an O vacancy with added N near the interface of amorphous SiO2 on amorphous InGaZnO4 (model 2) (1.3 Å into the amorphous InGaZnO4 from interface 2) was studied in DFT-r2SCAN (remark: one site in one model; the glass itself may hold the carrier; the defect moves or rebonds away from this site; includes a wider rearrangement of the stack; an unsure charge correction; the same calculation in HSE06 missed its lab check), where its trap energy ET − EV for the +5/+2 transition, with respect to the a-InGaZnO₄ valence band equals 0.77 eV.